Calculated properties

We ran HSE06 on an interstitial O2 molecule in amorphous InGaZnO4 (at a site beside a void where it rests at charge 0 as a triplet O2 molecule, with O bonded to no metal, and O bonded to no metal) (remark: a learned potential made the glass; not checked against measurements, and a related check on crystals missed; one site in one model; includes a lasting rearrangement of the glass) and found that its effective electron–electron correlation energy U is -0.02 eV.